DFT-PBE gives Ti₃W₃Al₂C₄ [No. 164] (-2.25% isotropic strain within the (101̄0) plane) a computed band gap of 0.00 eV.

Experiment gives HfSiO4 (amorphous) a band gap of 6.0 eV. GW (G0W0@PBE) predicts that hafnium(IV) silicate [No. 65] has a computed band gap of 3.69 eV.

DFT-PBE gives Sc3In2N5 [I4/mmm] a computed band gap of 0.51 eV.

DFT-r2SCAN gives Li2TaNbO6 [R3] a computed band gap of 3.94 eV.

Experimentally, TiO2 (P42/mnm) has a band gap of 3.0 eV (rutile, direct). BLYP gives rutile TiO2 [P42/mnm] a computed band gap of 1.76 eV.

r2SCANh gives Sr₂TiSnO₆ [No. 87] (-0.8% uniaxial deformation along [100]) a computed band gap of 4.46 eV.

DFT-HSE06 predicts that TiSi2O6 [C2] (-2% biaxial strain in the (001) plane) has a computed band gap of 6.03 eV.

WC predicts that a nanosheet of NbWTe₄ has a computed band gap of 0.00 eV.